{"formula": "ion-pair production in the gas phase (e + SiHBr2I → SiHBrI⁺ + Br⁻ + e)", "xc": "PBE0-D3(BJ)//ωB97X-D3(BJ)", "remark": "not checked against measurements", "thermodynamic energy threshold E_thr at 0 K [eV]": 8.05}
{"formula": "gas-phase dissociative electron attachment e⁻ + V(O)Me → VMe⁻ + O", "xc": "B2GP-PLYP-D3(BJ)//ωB97X-D3(BJ)", "remark": "not checked against measurements", "thermodynamic energy threshold E_thr at 0 K [eV]": 5.98}
{"formula": "gas-phase ion-pair formation e⁻ + YCl2(OiPr) → YCl(OiPr)⁺ + Cl⁻ + e⁻", "xc": "PBE0-D3(BJ)//ωB97X-D3(BJ)", "remark": "not checked against measurements", "thermodynamic energy threshold E_thr at 0 K [eV]": 7.56}
{"formula": "gas-phase dissociative electron attachment e⁻ + PbMe → Pb + CH3⁻", "xc": "CCSD(T)//ωB97X-D3(BJ)", "remark": "not checked against measurements; an atom's spin-orbit lowering may be too small", "thermodynamic energy threshold E_thr at 0 K [eV]": 1.53}
{"formula": "gas-phase dissociative electron attachment e⁻ + MgMe(NH2) → Mg(NH2) + CH3⁻", "xc": "r2SCAN-D4//ωB97X-D3(BJ)", "remark": "not checked against measurements", "thermodynamic energy threshold E_thr at 0 K [eV]": 2.59}
{"formula": "the gas-phase dissociative electron attachment e⁻ + MoO2(acac)2 → MoO(acac)2⁻ + O", "case": "acac: acetylacetonato", "xc": "r2SCAN-D4//ωB97X-D3(BJ)", "remark": "not checked against measurements; a ground state's spin is unsure", "thermodynamic energy threshold E_thr at 0 K [eV]": 4.72}
{"formula": "the gas-phase dissociative ionization e⁻ + SiFBr2I → SiFBrI + Br⁺ + 2 e⁻", "xc": "CCSD(T)//ωB97X-D3(BJ)", "remark": "not checked against measurements", "thermodynamic energy threshold E_thr at 0 K [eV]": 15.52}
{"formula": "gas-phase dissociative ionization e⁻ + InMe2(SiCl3) → InMe2 + SiCl3⁺ + 2 e⁻", "xc": "PBE0-D3(BJ)//ωB97X-D3(BJ)", "remark": "not checked against measurements", "thermodynamic energy threshold E_thr at 0 K [eV]": 10.68}
{"formula": "gas-phase EI fragmentation pathway CoCl2(OH) + e⁻ → CoCl(OH) + Cl⁺ + 2e⁻", "xc": "r2SCAN-D4//ωB97X-D3(BJ)", "remark": "not checked against measurements", "thermodynamic energy threshold E_thr at 0 K [eV]": 15.70}
{"formula": "gas-phase ion-pair formation e⁻ + GeMe2Br → GeMeBr⁺ + CH3⁻ + e⁻", "xc": "CCSD(T)//ωB97X-D3(BJ)", "remark": "not checked against measurements", "thermodynamic energy threshold E_thr at 0 K [eV]": 10.38}
{"formula": "gas-phase ion-pair formation e⁻ + HfCpBr3 → HfBr3⁺ + Cp⁻ + e⁻", "xc": "B2GP-PLYP-D3(BJ)//ωB97X-D3(BJ)", "remark": "not checked against measurements", "thermodynamic energy threshold E_thr at 0 K [eV]": 10.42}
{"formula": "gas-phase dissociative ionization e⁻ + GaMeI → GaMe + I⁺ + 2 e⁻", "xc": "r2SCAN-D4//ωB97X-D3(BJ)", "remark": "not checked against measurements", "thermodynamic energy threshold E_thr at 0 K [eV]": 12.35}